Compound	Symmetry	Functional	Density [g/cm³]	Energy above competing phases [meV/atom]	Cohesive energy [eV/atom]	States at Fermi level [per eV per atom]
VPdSb₂	P3̄m1	r2SCAN+rVV10	8.07	80	4.02	0.65